DFT results

transition-state theory on r2SCAN+rVV10 (no better than guessing on published processes) run on bare Mo(110) versus dried amorphous SiO2, with strained, exposed Si and 1.4 free OH per nm², initial uptake of MoO2Cl2 after the inhibitor (dimethylamino)trimethylsilane (100 Pa; a full layer wherever it stays), precursor at 10 Pa (remark: this method missed its lab check on sticking probabilities; first steps on ideal surfaces, not a film's selectivity; one patch of a glass that a learned potential made; the limits are for a further step that takes 1 s or no time; the slab has a lower form; this approach missed its lab check on selectivity; uptake on Mo(110) may be too high) finished: lower limit of log10 of the uptake rate on Mo(110) over that on dried SiO2 (400 °C) = 4.5, lower limit of log10 of the uptake rate on Mo(110) over that on dried SiO2 (550 °C) = 4.4, upper limit of log10 of the uptake rate on Mo(110) over that on dried SiO2 (400 °C) = 5.6, upper limit of log10 of the uptake rate on Mo(110) over that on dried SiO2 (550 °C) = 7.7